Calculated properties

When Pt₄Pd₅ (space group No. 139) is calculated with PET-MAD-S 1.6 (machine-learned potential), the mean atomic volume is 15.3 Å³ per atom.
When Sb₃Se₄ (space group No. 166) (-1.2% uniaxial deformation along [112̄0]) is calculated with rev-vdW-DF2, the mean atomic volume is 27.1 Å³ per atom.